| Crystal | Space group | System | Theory | Remark | Result |
|---|---|---|---|---|---|
| non-crystalline In–Ga–Zn oxide with [In]:[Ga]:[Zn] = 2:1:2 | - | In atom (bonded to 5 O; 3.41 Å from the defect) at interstitial H (charge +1; as a hydroxyl; nearest metals In at 2.5 Å, Zn at 2.7 Å, In at 2.8 Å, Ga at 2.9 Å and In at 3.1 Å) | LAK on r²SCAN geometries | such values missed their lab check, which had only other elements; a learned potential made the glass | ¹¹⁵In quadrupolar coupling constant C_Q 179 MHz |
| ordered Hf₀.₅Zr₀.₅O₂ | Pc | defect pair of C substituting for O and F substituting for O, polar orthorhombic polymorph, Hf/Zr ordered in alternate (001) layers, net charge -1, O sites with coordination shells [2 × Hf at 2.12–2.24 Å + 2 × Zr at 2.15–2.26 Å] and [2 × Zr at 2.03–2.16 Å + 1 × Hf at 2.13 Å] | DFT (r2SCAN) | such values missed their lab check, which had only other elements | initial-state chemical shift of the zirconium 3d binding energy for one atom 1.8 Å from the centre of the defect, referenced to the perfect lattice -0.98 eV; initial-state chemical shift of the zirconium 3d binding energy for one atom 2.7 Å from the centre of the defect, referenced to the perfect lattice -0.85 eV; initial-state chemical shift of the zirconium 3d binding energy for one atom 3.3 Å from the centre of the defect, referenced to the perfect lattice 0.12 eV |
| single Li atom on Te-deficient freestanding monolayer 1H-MoTe₂, one Te atom removed from the top surface | - | saddle-point geometry for through-sheet diffusion | r²SCAN+rVV10 | - | atom height above the monolayer mid-plane -0.89 angstrom; Bader charge on the Li atom 0.80 e; site-projected moment of Li (Hirshfeld scheme) 0.03 μB; total spin magnetic moment 1 μB; minimum Li–Te distance 2.39 angstrom; minimum Li–Mo distance 2.44 angstrom |
| low-density amorphous structure of InGaZnO₄ at 5.24 grams per cubic centimetre | - | Zn atom (bonded to 4 O; 2.83 Å from the defect) at interstitial H (charge -1; as H on metal; nearest metals In at 1.8 Å, In at 1.9 Å, Zn at 2.8 Å, Zn at 3.0 Å and Zn at 3.3 Å) | HSE06 on r²SCAN geometries | such values missed their lab check; a learned potential made the glass; usually not the lowest form at this charge; includes a lasting rearrangement of the glass; the sign means little, as η is near 1 | ⁶⁷Zn quadrupolar coupling constant C_Q -23.6 MHz |
| H₂PO₄⁻-assisted hydrolysis of the Si–N bond in Si(NH₂)₃-NH₂ (a silicon nitride cluster model) in aqueous solution | - | 3 additional explicit water molecules, 1 M etchant, associative mechanism | PBE0-D3(BJ)/SMD//B3LYP-D4 | this method missed its lab check | Gibbs free energy of the third intermediate (adduct) relative to the separated reactants at 25 °C 7.8 kJ mol⁻¹; ΔG of adduct intermediate IM4 with respect to the separate reactants at 25 °C 8.7 kJ mol⁻¹; relative Gibbs energy of intermediate 5 (adduct, 25 °C, separated reactants = 0) -10.3 kJ mol⁻¹; free-energy change for forming the sixth intermediate (adduct) from the separated reactants at 25 °C -58.7 kJ mol⁻¹; Gibbs energy of the sixth transition state relative to the separated reactants (Si-O breaks and H transfer, 25 °C) 2.6 kJ/mol; free energy of the seventh intermediate, an adduct, with respect to the isolated reactants at 25 °C -58.0 kJ mol⁻¹ |
| the gas-phase dissociation SnHCl3⁻ → SnHCl2⁻ + Cl | - | - | ωB97M-V//ωB97X-D3(BJ) | not checked against measurements | energy of dissociation at 0 K 2.34 eV |
| the gas-phase dissociative electron attachment e⁻ + AlH3(PH3) → AlH3⁻ + PH3 | - | - | r²SCAN-D4//ωB97X-D3(BJ) | not checked against measurements | E_th (thermochemical, 0 K) 0.09 eV |
| gas-phase ion-pair formation e⁻ + InMe2(NMe3) → InMe(NMe3)⁺ + CH3⁻ + e⁻ | - | - | B2GP-PLYP-D3(BJ)//ωB97X-D3(BJ) | not checked against measurements | E_th (thermochemical, 0 K) 7.59 eV |
| clean 2×1-reconstructed Si(001) surface with one Ge atom at the nearest like surface site to which the reaction site is not bonded | - | reaction SiH4(g) → SiH3* + H* (dissociative adsorption) at the two atoms of one dimer (bare Si and bare Si), 2.36 nm² supercell | rev-vdW-DF2//r²SCAN+rVV10 | r2SCAN+rVV10 missed its lab check on barriers | ΔE‡ (from the adsorbed state) 0.35 eV; ΔE‡ measured from the infinitely separated reactants -0.04 eV; barrier for the reverse reaction 1.98 eV; effective energy barrier (largest climb from any state to any later state on the path) 0.35 eV |
| Ir(111)-(2×2)-O (θ = 1/4, fcc sites) | - | C atom (bonded to 3 H and C; one of 2 alike) of intact adsorbed iPrOH, adsorbed at a surface density of 0.98 × 10¹⁴ per cm² | r²SCAN on r²SCAN+rVV10 geometries | the hole is probably overscreened in this small cell | QTAIM charge of C in the presence of the core hole, including the hole's charge -1.10 e; change in adsorbate Bader electron population from the ground state to the core-hole state (overestimates electron transfer) 0.23 |
| gaseous Cu(OAc) in the saturated vapor over solid Cu(OAc) | - | 1D chain structure, P21/m, 4 f.u. per primitive cell | r²SCAN-D4//rev-vdW-DF2 | the same calculation in rev-vdW-DF2 missed its lab check on differences between like compounds; melting and decomposition are ignored; this method overstates metal-organics' vapor pressures, on average over tenfold; a free molecule has an imaginary mode | equilibrium mole fraction at the temperature corresponding to a vapor pressure of 1 mmHg 1e-12 |
| amorphous Si₃₆N₂₂C₂₈H₅₄ (SiCN:H, [H] = 39 at.%) | - | reaction Si-C + CH3OH → Si-OCH3 + H-C of one molecule with one Si-C bond, cleavage product of one typical scissile bond (1.9 Å), from attack at Si bearing 1 N and 3 C, leaving-group C attached to 1 H and 3 Si at 104°, 110° and 121° to the original bond | r²SCAN+rVV10 | the glass is a bond-switching model | QTAIM charge of the attacked Si center 2.88 e; leaving C Bader charge -1.34 e; QTAIM charge of the molecule's O atom -1.37 e; transferred-H Bader charge -0.12 e |
| amorphous SiO₂ with a methylated surface, used as a model of SiOCH, having 2.8 Si-CH₃ and 1.4 OH per square nanometer | - | reaction O-H* + Ru(acac)2(CO)2 → O-Ru(acac)(CO)2* + Hacac (Ru(acac)2(CO)2 = bis(acetylacetonato)dicarbonylruthenium) at a full inhibitor layer of (dimethylamino)trimethylsilane (bound by SiMe3(NMe2) + H* → SiC3H9* + C2H7N; 0.7 per nm²), surface cell area 1.45 nm² | rev-vdW-DF2//r²SCAN+rVV10 | not checked against measurements; from a constrained structure, not a true saddle; one patch of a glass that a learned potential made; the slab may have a lower form; the top may be a constrained point on the way into the layer | transition-state level, with the zero of energy at the separated reactants 1.35 eV; E_TS(inhibited) − E_TS(uninhibited), each at its best site 0.97 eV |
| wurtzite AlN | P63mc | interstitial Au, in the lowest form on its migration path | hybrid DFT (HSE06) | not checked against measurements | defect relaxation volume in charge state +1 at E_F = E_VBM 19.8 Å3; relaxation volume at charge +1, Fermi level at the bottom of the conduction band 26.8 Å3 |
| interstitial H near SiO₂ on the (0001) and (000-1) faces of 4H-SiC | - | 1.1 Å into the amorphous SiO2 from interface 2, the C face, (000-1), of 4H-SiC against SiO2, bonded to 1 O at charge +1, bonded to 1 O at charge -1, Fermi level at the VBM of 4H-SiC, against H2 molecules | DFT (r2SCAN) | one site in one model; probably a metastable form; the H stays a proton, with its electrons on the stack's own atoms; its depth differs with its charge; not checked against measurements | E_f (q = -1) 0.27 eV |
| non-crystalline In–Ga–Zn oxide with [In]:[Ga]:[Zn] = 5:1:3 | - | O atom (bonded to 2 In and 2 Zn at 1.97 to 2.19 Å), quenched, defect-free, sample ID 3 | HSE06 on r²SCAN geometries | such values missed their lab check; a learned potential made the glass | ¹⁷O quadrupole coupling constant (C_Q) 1.57 MHz |